WMoS4 [P-6m2] was studied in rVV10, where its elastic stiffness c44 equals 14.12 GPa and its ν_VRH equals 0.238.
Within DFT-PBE, Cu3RhN [Pm-3m] is found to have an E_f of 0.34 eV atom⁻¹.